First-principles data

$\mathrm{Ga_{As}}$ in Ba$_3$Ca$_3$As$_2$P$_4$ (P-62m, hexagonal) (on 1 of 6 sublattice sites) was studied in HSE06, where its calculated widest gap near the Fermi level equals 0.821 eV, its calculated gap between filled and empty levels equals 0.821 eV, its net spin moment of the cell equals 2 μB and its largest spin moment on one atom equals 0.393 μB.
$\mathrm{Sn_{i}}^{0}$ in K$_2$SnSe$_3$ (P-1, triclinic) (supercell size: 36 atoms) was studied in r2SCAN, where its calculated widest gap near the Fermi level equals 1.448 eV and its calculated gap between filled and empty levels equals 1.448 eV.
$\mathrm{Na_{Si}}^{0}$ in NaLiSiH$_6$ (P312, trigonal) (supercell size: 72 atoms) was studied in vdW-DF-cx, where its calculated widest gap near the Fermi level equals 1.839 eV and its calculated gap between filled and empty levels equals 0.000 eV.
Within HSE06, $\mathrm{Te_{I}}$ in Tl$_6$SI$_4$ (P4/mnc, tetragonal) (on 1 of 16 sublattice sites) is found to have a calculated widest gap near the Fermi level of 1.502 eV, a net spin moment of the cell of 1 μB and a largest spin moment on one atom of 0.379 μB. In the lab, undoped Tl6SI4 (P4/mnc) shows a band gap of 2.04 eV (direct).